Simulation summary

Calculations on a shorted capacitor of polar (Pca21) Hf0.5Zr0.5O2 (001) between RuAl(110) electrodes (8 cation planes thick, ordered alloy, CsCl-type RuAl strained to fit the film, abrupt single-domain model, polarization counted from cubic fluorite, with 1/2 O added and 1/2 H added for each outermost cation at its top interface, polarized away from the top interface, planes counted from the interface that the polarization points away from) with r2SCAN+rVV10 (remark: not checked against measurements) yield a density of states at the Fermi level in cation plane 7 of 0.0052 per eV per cation and a density of states at the Fermi level in cation plane 8 of 0.094 per eV per cation.

Calculations on a capacitor at V = 0 (film: wurtzite Al0.86B0.14N (0001), both electrodes: VN (111) with N termination) (8 cation planes thick, ordered alloy with zigzag chains of the rarer cation, rock-salt VN strained to fit the film, single domain, planes counted from the interface that the polarization points away from) with r2SCAN+rVV10 (remark: not checked against measurements; an electrode reconstructed; an interface reacted) yield a density of states at the Fermi level in cation plane 7 of 0.00098 per eV per cation and a density of states at the Fermi level in cation plane 8 of 0.0050 per eV per cation.